Calculated properties

1. oxygen vacancy in 3:1:2 amorphous In-Sn-Zn oxide (In:Sn:Zn cation ratio): HISS (remark: a learned potential made the glass; not checked against measurements) σ(Em,min) over sites, single vacancy hop, q = +2 0.40 eV
2. Ta(CH3O)5 adsorbate on an ε-TaN(10-11) slab with N termination: optB88-vdW//rev-vdW-DF2 (remark: the same calculation in rev-vdW-DF2 missed its lab check; some starts fell apart, so it may be short-lived) Ead (negative = bound) -4.81 eV, formation energy relative to Ta(s), CH4(g), H2O(g) and H2(g) -3.32 eV
3. 3C-SiC (space group F-43m), As migration by the vacancy mechanism, path: the lowest for long-range travel, on Si's site, paired with a vacancy of Si, charge 0: DFT-HSE06 (remark: not checked against measurements) migration barrier Em 4.90 eV
4. B-substituted Ge dangling-bond site (two Ge and one O back-bonds) near the HfO2/Ge(001) interface, 0.3 Å deep in Ge, interface 2, bottom Ge(001)/HfO2 interface: DFT-HSE06 (remark: one site in one model; this method missed its lab check) a_iso (11B, atom with the most spin, q = -1) 294.5 MHz
5. aqueous conversion of [La(C6H4O2)(OH)(H2O)4] (distorted pentagonal bipyramidal, singlet, ligand bound by 2 phenolic O) to [La(C6H4O2)(OH)(H2O)5] (dodecahedral, singlet, ligand bound by 2 phenolic O), balanced by liquid water; ligand, in any protonation state: catecholate: ωB97M-V/SMD//B3LYP-D4 with no outer waters (remark: not checked against measurements) standard Gibbs energy difference (products − reactants) at 25 °C 11.9 kJ/mol
6. gas-phase dissociative electron attachment e⁻ + Sb(SiMe3)Cl2 → Sb(SiMe3)Cl + Cl⁻: r²SCAN-D4//ωB97X-D3(BJ) (remark: not checked against measurements) thermodynamic threshold energy at 0 K -0.21 eV
7. amorphous In-Zn mixed oxide with a molar In-to-Zn ratio of 2:1, H atom (neighbours In at 1.88 Å (which has 5 O), In at 2.11 Å (5 O); nearest O at 2.73 and 2.87 Å) at an O vacancy holding one H (charge +1; as H on metal; the missing O was bonded to 3 In and 1 Zn; nearest metals In at 2.1 Å, In at 2.2 Å, In at 2.5 Å, Zn at 2.7 Å and In at 3.6 Å): DFT-r2SCAN (remark: such values missed their lab check, which had only other elements; a learned potential made the glass; includes a lasting rearrangement of the glass) NQCC C_Q for ²H 0.048 MHz, quadrupolar asymmetry parameter ηQ 0.05
8. amorphous In2O3, In atom (neighbours O at 2.12, 2.12, 2.14, 2.20, 2.25 and 2.38 Å; nearest metal In at 3.32 Å; 2.42 Å from the defect) at interstitial H (charge +1; as a hydroxyl; nearest metals In at 2.4 Å, In at 2.6 Å, In at 2.7 Å, In at 2.9 Å and In at 3.0 Å): LAK on r²SCAN geometries (remark: such values missed their lab check, which had only other elements; a learned potential made the glass) ¹¹⁵In quadrupolar coupling constant C_Q 174 MHz, quadrupolar asymmetry parameter ηQ 0.53
9. BN (space group P63/mmc), layered hexagonal polymorph under tensile loading along [2-1-10], other stresses relaxed: r²SCAN+rVV10 ΔV/V0 at 15% tensile strain 10.3 %, ΔV/V0 at 17.5% tensile strain 10.9 %, ΔV/V0 at 18.8% tensile strain 12.5 %, ΔV/V0 at 20% tensile strain 12.7 %, ΔV/V0 at 22.5% tensile strain 13.5 %
10. amorphous In-Ga oxide (In:Ga = 1:2), Ga atom (bonded to 5 O; 3.56 Å from the defect) at interstitial H (charge +1; as a hydroxyl; nearest metals Ga at 2.3 Å, Ga at 2.4 Å, In at 2.8 Å, Ga at 3.0 Å and Ga at 3.0 Å): DFT-r2SCAN (remark: not checked against measurements; a learned potential made the glass; without the cell's charged background, about 0.2 eV higher per unit of positive charge; with the core hole its sign may differ) initial-state Ga 1s core-level binding energy shift relative to the Ga average in the defect-free film 0.26 eV, initial-state Ga 1s core-level binding energy shift relative to the same atom in the defect-free structure 0.07 eV
11. amorphous Ga-Zn oxide (Ga:Zn = 1:1), O atom (neighbours Ga at 1.88 Å (which has 4 O), Zn at 1.93 Å (4 O), Ga at 1.96 Å (5 O)), defect-free, quenched sample 1, 1 eV broadening, energy scale calibrated to ZnO's measured peak: r²SCAN with a full core hole (remark: not checked against measurements; a learned potential made the glass) O K-edge absorption intensity at the top of peak 1 of 4 (as a cross section) 1.26 Mb, absolute height of the 2nd of 4 peaks in the oxygen K-edge absorption spectrum 1.02 Mb, σ_peak (O K-edge XAS, peak 3 of 4) 0.52 Mb, cross section at the 4th of 4 maxima in the O K-edge XANES 0.46 Mb
12. acidic hydrolysis of Si(OH)3-H with H3O⁺ in aqueous solution (Si–H bond scission), microsolvated by 3 extra waters, 1 mol/L etchant, associative route: ωB97M-V/SMD//B3LYP-D4 (remark: this method missed its lab check; probably too high, as the hydronium must stay beside the bond) ΔG‡ component at 25 °C from the electronic energy in vacuum 37.0 kJ/mol, continuum solvation contribution to ΔG‡ at 25 °C 26.3 kJ/mol, zero-point vibrational energy (ZPVE) contribution to the Gibbs energy of activation at 25 °C 3.9 kJ/mol, thermal enthalpy correction to ΔG‡ (excluding ZPE) at 25 °C -3.8 kJ/mol, contribution of the entropy of activation to ΔG‡ at 25 °C (−TΔS‡) 57.6 kJ/mol
13. reaction HI* → H* + I* on Al/Cu-terminated η2-CuAl(001) (axes b < c < a): rev-vdW-DF2 (remark: this method missed its lab check; the saddle is mainly another motion than the bond's breaking) Ea from the adsorbed reactant 0.07 eV, energy of the activated complex relative to the reactant in the gas phase -0.31 eV
14. single Ir-for-Ru substitution in the uppermost atomic plane of Ru(10-11): rev-vdW-DF2 Ir height above the topmost atoms of the clean surface 0.02 angstrom, Δr(Ir) relative to the lattice site 0.02 angstrom, distance from the iridium atom to its nearest ruthenium neighbor 2.57 angstrom, Bader charge of the iridium atom -0.37 e, greatest distance moved by a host atom 0.02 angstrom
15. m-ZrO2, Sr–F complex (Sr_Zr–F_O), charge 0, spin 1/2, on the O site with 3 Zr at a mean 2.09 Å, about C1 symmetry, nucleus: Zr with 7 O at 2.05 to 2.25 Å, 3.12 Å from the atom with the most spin: DFT-HSE06 (remark: this charge is never the stable one; the isotropic part is numerically unsure by about 3 MHz; the isotropic part lacks core polarization) smallest-magnitude principal value of the ⁹¹Zr hyperfine tensor 4.00 MHz, intermediate-magnitude principal value of the ⁹¹Zr hyperfine tensor 4.05 MHz, ⁹¹Zr principal hyperfine coupling constant of largest magnitude 4.52 MHz
16. amorphous In-Zn mixed oxide with a molar In-to-Zn ratio of 1:1, O atom (bonded to 2 In and 2 Zn at 1.88 to 2.26 Å), melt-quench model no. 7, without defects: HSE06 on r²SCAN geometries (remark: such values missed their lab check; a learned potential made the glass) NQCC C_Q for ¹⁷O 2.39 MHz
17. β-Si3N4(0001) surface with 6.0 NH2/nm² and 6.0 NH/nm², reaction N-H* + Ga(NMe2)3 → N-Ga(NMe2)2* + HNMe2 (first ligand exchange), 1.50 nm² supercell: rev-vdW-DF2//r²SCAN+rVV10 (remark: r2SCAN+rVV10 missed its lab check on barriers) E_act (adsorbed reactants → TS) 0.54 eV, transition-state energy relative to the separated reactants -0.45 eV, backward activation energy from the adsorbed product complex 0.96 eV, effective barrier with desorption included (largest climb from any state to a later one along the reaction path) 1.05 eV
18. amorphous Ga-Zn mixed oxide with a molar Ga-to-Zn ratio of 5:1, O atom (bonded to 3 Ga; 3.09 Å from the defect) at interstitial H (charge +1; as a hydroxyl; nearest metals Ga at 2.4 Å, Ga at 2.5 Å, Ga at 2.9 Å, Ga at 3.1 Å and Zn at 3.3 Å): DFT-r2SCAN (remark: not checked against measurements; a learned potential made the glass; without the cell's charged background, about 0.2 eV higher per unit of positive charge; with the core hole its sign may differ) initial-state O 1s core-level binding energy shift relative to the O average in the defect-free film 0.50 eV, initial-state O 1s core-level binding energy shift relative to the same atom in the defect-free structure 0.60 eV
19. diamond-cubic Ge (space group Fd-3m), Be on Ge's site, at the measured lattice, charge -2, Td symmetry, atom: the defect's Be, with 4 Ge as neighbours: DFT-r2SCAN highest local vibrational mode (LVM) frequency with only this atom allowed to move 513 cm^-1, Einstein wavenumber along the intermediate principal axis (all other atoms fixed) 512 cm^-1, lowest principal Einstein frequency of the atom with the rest of the lattice held fixed 512 cm^-1
20. shorted metal-ferroelectric-metal structure of Pca2_1 ZrO2(111) with Ru(0001) as top and bottom electrodes, 6 cation planes thick, hcp Ru strained to fit the film, abrupt single-domain model, polarization counted from cubic fluorite, with 1 O added for each outermost cation at its top interface, polarized away from the top interface, at the interface that the polarization points toward: r²SCAN+rVV10 (remark: not checked against measurements) interfacial separation (outermost film cations to first electrode plane) 2.84 angstrom, out-of-plane buckling of the electrode's atomic layer adjacent to the film 0.17 angstrom, Bader charge per unit area of the electrode half nearer the interface -0.45 e/nm², average Bader charge of the film's outermost O atoms -1.28 e, largest outward offset of the film's O from its terminal cation layer 0.83 angstrom
21. α-GeSe, substitutional Cu impurity at the Ge site (Cu_Ge), atoms exchanged with reservoirs of the pure elements: DFT-HSE06 (remark: not checked against measurements) formation energy ΔEf with the Fermi level at the center of the bandgap -0.06 eV
22. gaseous Ru(NH3), name: ammineruthenium: G0W0@ωB97X-D3(BJ)//ωB97X-D3(BJ) (remark: not checked against measurements; a ground state's spin is unsure) ionization energy of occupied level 1, counted from the highest, degenerate levels grouped 5.2 eV, ionization energy of occupied level 2, counted from the highest, degenerate levels grouped 7.1 eV, ionization energy of occupied level 3, counted from the highest, degenerate levels grouped 8.7 eV, ionization energy of occupied level 4, counted from the highest, degenerate levels grouped 9.5 eV, ionization energy of occupied level 5, counted from the highest, degenerate levels grouped 12.7 eV, ionization energy of occupied level 6, counted from the highest, degenerate levels grouped 13.2 eV
23. Si0.5Ge0.5 (100) with each dimer carrying OH on its Si atom and H on its Ge atom, alternating from one side of the row to the other, reaction O-H* + WF6 → O-WF5* + HF (first ligand exchange), 1.22 nm² surface cell: r²SCAN+rVV10 (remark: this method missed its lab check on barriers; one random arrangement of the alloy) barrier height referenced to the adsorbed state 0.64 eV, transition-state energy relative to the separated reactants 0.02 eV, backward barrier from the adsorbed products 1.11 eV, overall reaction barrier, maximum energy rise from any state to a subsequent state, including product desorption 0.64 eV
24. hydroxylated monoclinic HfO2(001), with 7.6 bridging OH per nm², surface Hf atom (bonded to 6 O, and to Cl of the adsorbate; 1.1 Å below the adsorbate-free surface's top heavy atom; Hf-O 2.04 to 2.22 Å, Hf-adsorbate Cl 2.73 Å) beside intact adsorbed SiCl4, coverage 0.95 per nm²: r²SCAN ΔSCF on r²SCAN+rVV10 geometries (remark: its lab check passed, but had no case like this; less sure for a transition metal in a compound) Hf 4f7/2 binding energy shift relative to the substrate peak 0.49 eV, Hf 4f7/2 BE shift from the substrate line (initial-state part only) 0.38 eV, final-state component of the Hf 4f7/2 CLS (referenced to the substrate line) 0.11 eV
25. hydroxylated α-Al2O3(0001) surface with 15.3 bridging OH groups per nm², Al atom (in C2H5Al; bonded to C, and to 3 O of the surface) of the adsorbed product of the step O-H* + O-AlEt2* → (O)2AlEt* + C2H6 (earlier: AlEt3 monomer binds at O-H and loses Et as C2H6), surface coverage 0.73 nm⁻²: PBEsol ΔSCF on r²SCAN+rVV10 geometries (remark: its lab check passed, but had no case like this; the product may have lower forms) Al 2p3/2 binding energy shift relative to the substrate peak -0.26 eV
26. MIM structure with a monoclinic HfO2(010) dielectric, TiN(001) electrodes and 7.5 × 10¹⁴ cm⁻² of excess O, added O atom (bonded to 5 Ti at 2.09 to 2.23 Å; 2.4 Å into the electrode from the electrode's outer plane) at interstitial O (2.4 Å into the electrode from the electrode's outer plane) in a stack: LAK ΔSCF on r²SCAN geometries (remark: atoms' shifts narrowly missed their lab check; one small model of the interface; includes a wider rearrangement of the stack) O 1s core-electron binding energy (CEBE) from the Fermi level, with one-line calibration to experiment 530.88 eV
27. HCHO* dissociation to CH2* and O* on the PhEt-covered Mo(110) surface (1.7 PhEt/nm²), 1.75 nm² cell, PhEt: ethylbenzene: RPBE//rev-vdW-DF2 (remark: the search may have missed a lower arrangement of the layer; the clean surface's cell may differ in width) transition-state energy relative to that on the clean surface, both referenced to the gas phase 0.33 eV
28. ordered In0.5Al0.5P (space group P-4m2), substitutional Ir impurity at the Al site (Ir_Al), atoms exchanged with reservoirs of the pure elements: rev-vdW-DF2 with HSE06 band edges (remark: a lower state may be missing; not checked against measurements) formation energy ΔEf with the Fermi level at the center of the bandgap 2.37 eV, lowest-formation-energy charge state at midgap 0.00 e
29. gaseous InF2Cl, name: chlorodifluoroindium: G0W0@ωB97X-D3(BJ)//ωB97X-D3(BJ) (remark: not checked against measurements) ionization energy of occupied level 8, counted from the highest, degenerate levels grouped 25.2 eV, ionization energy of occupied level 9, counted from the highest, degenerate levels grouped 26.8 eV, ionization energy of occupied level 10, counted from the highest, degenerate levels grouped 27.2 eV, ionization energy of occupied level 11, counted from the highest, degenerate levels grouped 35.6 eV
30. silicon (001)-2x1 passivated with chlorine except at the sites involved, reaction P(SiH3)3(g) → P(SiH3)2* + SiH3* (dissociative adsorption) at the two atoms of one dimer (bare Si and bare Si), 2.36 nm² supercell: transition-state theory on HSE06-D3(BJ)//r²SCAN+rVV10 with a ωB97M-V cluster correction (remark: r2SCAN+rVV10 missed its lab check on barriers) log10 of the pseudo-first-order rate constant (s⁻¹) for reaction of a free site with the gas at 1 Torr and 600 °C 4.0, log10 of the pseudo-first-order rate constant (s⁻¹) for reaction of a free site with the gas at 1 Torr and 800 °C 3.1, log10 of the pseudo-first-order rate constant (s⁻¹) for reaction of a free site with the gas at 1 Torr and 1000 °C 2.5, log10 k for the surface reaction of the adsorbed reactant (k in s⁻¹, 400 °C) 9.0, log10 k for the surface reaction of the adsorbed reactant (k in s⁻¹, 600 °C) 9.8, log10 k for the surface reaction of the adsorbed reactant (k in s⁻¹, 800 °C) 10.3
31. silicon dangling bond with two N neighbors and one O neighbor, near the interface between Si(001) and Si4O5N2, 1.9 Å into the amorphous Si4O5N2 from interface 1, total charge 0, reaction: Si-H + H2S → Si-SH + H2: DFT-r2SCAN (remark: one path at one site in one model; an end point may not be fully relaxed; not checked against measurements) forward barrier height 2.21 eV
32. the reaction Si2H6* → SiH3SiH2* + H* on Si-terminated IrSi(011) (axes b < a < c) precovered with 5.1 F per nm², 1.57 nm² cell: harmonic transition-state theory on RPBE//rev-vdW-DF2 (remark: an adsorbed state may be short-lived; it may split as it lands; the reactant is unbound in this method, so this means little) log10(kf/s⁻¹) at 200 °C 10.3, log10(kf/s⁻¹) at 300 °C 10.7, log10(kf/s⁻¹) at 400 °C 10.9